Crystal	Symmetry	Functional	Remark	ΔH$_f$ [eV atom⁻¹]
Ba$_3$O$_9$PbSnZr	P3m1	MACE-MPA-0 (machine-learned potential)	-	-2.52
Cd$_2$PbPtSr	I4mm	DFT (LDA)	doubtful: it includes the strain energy of another functional's geometry	-0.38
Ca4PBr5	C2/m	DFT (LDA)	-	-2.19
Ta2NbRe	Fm-3m	rev-vdW-DF2	-	-0.25
GaInPSb	P2$_1$/m	DFT-HSE06	-	0.00
Ti4CuAl3	P3m1	DFT-PBEsol	-	-0.10
AgSe$_2$Y	P2/m	rev-vdW-DF2	doubtful: it includes the strain energy of another functional's geometry	-1.21
Ir$_3$PtSc$_4$	I4/mmm	DFT-HSE06	doubtful: it includes the strain energy of another functional's geometry	-1.25
Au$_3$In$_2$Ni	P$\bar{3}$m1	DFT (LDA)	-	-0.03
MgSc2ZrO6	R3	vdW-DF-C09	doubtful: it includes the strain energy of another functional's geometry	-3.72
Ag$_3$Br$_2$KLiN	R3m	DFT-HSE06	doubtful: it includes the strain energy of another functional's geometry	-0.29
Pd4Zn3Al	I4/mmm	DFT (LDA)	-	-0.68